First-principles data

* gas-phase dissociation Ga(O2CH)3⁻ (rearranged) → Ga(O2CH)2⁻ (rearranged) + O2CH: ωB97M-V//ωB97X-D3(BJ) (remark: not checked against measurements) dissociation energy D_0 2.89 eV
* 4H-SiC (P63mc), C on Si's site next to interstitial H, 4H polytype, charge 0, spin 1/2, on the hexagonal site of Si, about Cs symmetry, nucleus: Si with 4 C at 1.88 to 1.90 Å, 2.62 Å from the atom with the most spin, mean of 2 alike: hybrid DFT (HSE06) site spin magnetisation (Voronoi-cell integration) 0.035 electrons, s-orbital spin population in the atom's PAW sphere 0.006 electrons, integrated p spin density inside the atomic PAW sphere 0.007 electrons, integrated d spin density inside the atomic PAW sphere 0.007 electrons
* a-HfO$_2$ (initially 6.7 OH/nm²) with 0.8 OH/nm² replaced by Br, simulation cell with a 1.20 nm² cross-section parallel to the surface: r2SCAN+rVV10 (remark: one patch of a glass that a learned potential made) highest occupied energy level in the top half of the slab with respect to vacuum -6.97 eV, vacuum-referenced CBM projected on the upper half of the slab -1.96 eV
* adlayer of Cp on Sc/Si-terminated ScSi(010) (axes c < a < b), 1.6 nm² of surface per periodic cell: rev-vdW-DF2 WF at 3.1 per nm² 3.88 eV, average QTAIM (Bader) charge per adsorbate at 3.1 nm⁻² -0.69 e, WF at 3.8 per nm² 4.09 eV, average QTAIM (Bader) charge per adsorbate at 3.8 nm⁻² -0.66 e, WF at 4.4 per nm² 4.21 eV, average QTAIM (Bader) charge per adsorbate at 4.4 nm⁻² -0.66 e
* gaseous RhMe2⁺, triplet, cation of: dimethylrhodium: ωB97M-V//ωB97X-D3(BJ) (remark: the singlet is spin-contaminated, so the true gap may differ much; a ground state's spin is unsure) singlet–triplet electronic energy gap (E$_S$ − E$_T$) -0.06 eV
* α-cristobalite SiO2(101) with 4.9 Si-H per nm², etch step (*O)3SiH + HF(g) + HF(g) → (*O)2SiHF + *OH + HF(g) (HF breaking the Si-O back bond, with a second HF as the proton's relay), 1.63 nm² cell: rev-vdW-DF2//r2SCAN+rVV10 (remark: not checked against measurements; a better way to the gas may need less) E$_{des}$ of the gaseous product 0.32 eV
* C on the N site at the 180° domain boundary on the (21$\bar{3}$0) plane in wurtzite AlN, an IDB* broken by a kink at every 2.5 cells, which steps forward by shifting these kinks along, carrying one defect of charge -1 on every 82 Å² of wall: PBEsol on r2SCAN+rVV10 geometries (remark: not checked against measurements; uncorrected for its images' field, which can attract the wall) domain-wall binding energy of the defect (positive = bound) 0.008 eV, absolute domain-to-domain energy difference of the defect 0.000 eV
* reaction Mo((CH3)3CN)2(CH3)Cl* → Mo((CH3)3CN)2Cl* + CH3* on Mo(110): harmonic transition-state theory on optB88-vdW//rev-vdW-DF2 (remark: the same calculation in rev-vdW-DF2 missed its lab check on barriers; a ligand is bound by another atom than usual; further bonds break past the saddle) 200 °C forward rate constant, log10(k/s⁻¹) 11.2, 300 °C forward rate constant, log10(k/s⁻¹) 11.5, 400 °C forward rate constant, log10(k/s⁻¹) 11.7
* cubic Si (Fd$\bar{3}$m), Te substituting for Si at the 90° Shockley partial, Burgers vector 1/6⟨112⟩, line along ⟨110⟩, glide plane (111), core structure: glide set, with the double-period reconstruction, one defect per 15.4 Å of line: HSE06 on r2SCAN geometries (remark: the same calculation in r2SCAN missed its lab check) dislocation binding energy for a Fermi level 0.09 eV above the valence band maximum, positive if attractive 0.34 eV, dislocation binding energy for a Fermi level 0.97 eV above the valence band maximum, positive if attractive 1.08 eV
* bixbyite In$_2$O$_3$ (Ia$\bar{3}$), Ir$_{\mathrm{In}}$, substitutional site 8a, coordination number 6 with O ligands, mean bond length at the site 2.18 Å: hybrid DFT (HSE06) (remark: a lower state may be missing) most positive stable charge state 3 e, minimum stable charge state 0.00 e
* the reaction CH3NH2* → CH3* + NH2* on Ni-terminated δ-Ni2Si(100) (axes b < a < c): rev-vdW-DF2 (remark: this method missed its lab check) E$_a$ from the adsorbed reactant 1.88 eV, E$_{TS}$ − E(gas-phase reactant) 0.45 eV
* *SiF$_2$(CH$_3$)$_2$ → *SiF(CH$_3$)$_2$ + *F over W(110): r2SCAN+rVV10//rev-vdW-DF2 (remark: not checked against measurements) reaction energy with each species adsorbed separately -0.65 eV
* first transition state in the aqueous cleavage of the Si-O bond of Si(OCH3)2(CH2OC(O)(CH2CH2CH3))-OCH3 by acid hydrolysis with H3O⁺, 3 further explicit waters, etchant at 1 mol/L, associative path; at this point: Si-O forms and H transfer: B3LYP-D4/C-PCM r(Si–O_leaving) 1.633 angstrom, imag. freq. (abs. value) 171 cm-1, silicon–oxygen separation along the forming bond 2.334 angstrom, bond angle between the attacking and departing groups 81 deg
* zircon (ZrSiO$_4$), Gd$_{\mathrm{Zr}}$, each chemical potential set to the energy per atom of the pure element: rev-vdW-DF2 with HSE06 band edges (remark: the guest's 4f shell is frozen; not checked against measurements) formation energy with the Fermi level at midgap 0.88 eV, defect charge state q (E$_F$ at midgap) -1 e
* CH4 adsorbed on hydroxylated monoclinic ZrO2(-111), with 4.5 bridging OH per nm², coverage 0.75 per nm², intact: RPBE-D3//r2SCAN+rVV10 (remark: not checked against measurements) energy of adsorption, negative when adsorption is favorable -0.24 eV
* lone iridium atom on a free-standing one-layer h-BN membrane with a 21.8° pentagon/heptagon tilt grain boundary of the B-B bonded type: RPBE on r2SCAN+rVV10 geometries (remark: not checked against measurements) top-to-bottom penetration barrier (E$_b$) from the as-landed adsorbed state 2.66 eV, E$_b$(bottom→top) through the sheet, referenced to the landing site 2.66 eV